According to r2SCAN + Landauer transport, the bcc Mo(110) / Ta-terminated CuAl2-type Ta2Si(110) junction (from bottom to top, interface supercell of 10:3 surface cells, strain no more than 2%, close-packed rows 1° off those of the crystal before) (remark: this method missed its lab check on sharp joins of pure metals; an idealized interface) has a specific resistance of 2.78 fΩ m², a mean electron reflection probability (incident from the lower Mo) of 80.6 %, a mean electron reflection probability (incident from the upper Ta2Si) of 46.8 % and a Landauer conductance per area of 0.2295 ×10¹⁵ S/m².

At the PBEsol+SOC + Landauer transport level, the [1-210]-tilt symmetric grain boundary on (10-13) in hcp-Os (remark: the same calculation in r2SCAN missed its lab check) shows a specific resistance of 0.457 fΩ m², a mean electron reflection probability of 39.4 % and a Landauer conductance per area of 0.8621 ×10¹⁵ S/m².

At the PBEsol + Landauer transport level, the Σ77 (645)[11-2] symmetric tilt grain boundary in fcc Al (remark: the same calculation in r2SCAN missed its lab check) shows a specific resistance of 0.299 fΩ m², a mean electron reflection probability of 30.5 % and a Landauer conductance per area of 1.022 ×10¹⁵ S/m².

At the PBEsol + Landauer transport level, the Σ11 (113) twin boundary in B20 CoSi (remark: the same calculation in r2SCAN missed its lab check on pure metals' clean boundaries; sensitive to the cell, as the crystal has few channels; its magnetic state is unsure) shows a specific resistance of 33.2 fΩ m², a mean electron reflection probability of 71.5 % and a Landauer conductance per area of 0.02150 ×10¹⁵ S/m².

According to r2SCAN + Landauer transport, RhAl (CsCl structure) Σ3 (552)/(112)[1-10] ATGB (remark: this method missed its lab check on pure metals' clean boundaries) has a specific resistance of 2.73 fΩ m², a mean electron reflection probability (incident from the (552) grain) of 53.0 %, a mean electron reflection probability (incident from the (112) grain) of 54.2 % and a Landauer conductance per area of 0.1963 ×10¹⁵ S/m².

At the PBEsol+SOC + Landauer transport level, the asymmetric 61.9° grain boundary (1 -5 5)/(-7 -1 1) (Σ17) in bcc W (remark: the same calculation in r2SCAN missed its lab check; a lower structure may exist) shows a specific resistance of 1.83 fΩ m², a mean electron reflection probability (incident from the (1 -5 5) grain) of 57.6 %, a mean electron reflection probability (incident from the (-7 -1 1) grain) of 60.5 % and a Landauer conductance per area of 0.3222 ×10¹⁵ S/m².

At the PBEsol + Landauer transport level, the RuAl(110)/C/RuAl(110) sandwich (CsCl-type RuAl, 12.7 C atoms per nm²) (bottom layer named first, in-plane close-packed directions parallel) (remark: the same calculation in r2SCAN missed its lab check on sharp joins of pure metals; an idealized interface; a lower structure may exist) shows a specific resistance of 2.61 fΩ m², a mean electron reflection probability of 78.1 % and a Landauer conductance per area of 0.2989 ×10¹⁵ S/m².

According to PBEsol + Landauer transport, the (21-33) twin boundary in hexagonal close-packed ruthenium (remark: the same calculation in r2SCAN missed its lab check) has a specific resistance of 0.629 fΩ m², a mean electron reflection probability of 51.1 % and a Landauer conductance per area of 0.8124 ×10¹⁵ S/m².